Simulation summary

[HISS+SOC] ordered Cs₀.₂₅Rb₀.₇₅F₂ in Immm (remark: doubtful: the average over energy may be far from the value at the Fermi level itself, and can even change the other way): N(E) within ~0.4 eV of EF = 0.693 states/eV per atom
[MS-PBEl] SrCuP in P6̄m2, neutral copper-on-phosphorus antisite defect (Cu_{P}), 24-atom cell, from the pure elements (remark: doubtful: it includes the strain energy of another functional's geometry): formation energy = 3.0 eV
[GGA-PBEsol] CrCu₈(001) surface in I4/mmm, 7.3 Å film: N(E) within ~0.2 eV of EF = 0.419 states/eV per atom, spin polarization near the Fermi level = -2.31 %, max. atomic spin moment ms = 3.687 Bohr magnetons
[HSEsol] ZnB₂CrO₆ in R3̄, neutral boron vacancy (V_{B}), 40-atom cell: total magnetic moment per cell = 5 Bohr magnetons, max. atomic spin moment ms = 1.858 Bohr magnetons
[GGA-PBEsol] YLuInSc₃Pd₆ in Imm2: average volume per atom = 18 Å^3/atom
[MS1] Sc₅PS₄ in Immm, neutral sulfur self-interstitial (Sᵢ), 30-atom cell, from the pure elements (remark: doubtful: it includes the strain energy of another functional's geometry): formation energy = 3.2 eV
[PET-OMAD-S (machine-learned potential)] MAX-phase V₂GaC, gold atom occupying a vanadium lattice site (Au_{V}), 1 in 16: substitution energy = 3.5 eV
[PBEsol+DMFT] Ta5Nb4Pd in P4/mmm: maximum dynamically screened moment of a d shell in the paramagnetic state = 0.124 Bohr magnetons, largest instantaneous d-shell moment m_inst = 1.739 Bohr magnetons